Formula, Functional, Remark, Log10 of the forward rate constant in s⁻¹ (200 °C), Log10 of the forward rate constant in s⁻¹ (300 °C), Log10 of the forward rate constant in s⁻¹ (400 °C), "Log10 of the backward rate constant in s⁻¹ (300 °C, per site at unit coverages)"
reaction Al(CH3CH(CH2)CH3)3I* → Al(CH3CH(CH2)CH3)2I* + CH3CH(CH2)CH3* on Al-terminated γ-TiAl(110), harmonic transition-state theory on RPBE//rev-vdW-DF2, -, 5.9, 7.0, 7.8, 6.1
splitting of CHCHCHCC* into CHCHCH* and C2* on the CoSi2(111) surface with silicon as the outermost layer, harmonic transition-state theory on rev-vdW-DF2, this method missed its lab check on barriers, 0.9, 3.1, 4.6, 7.3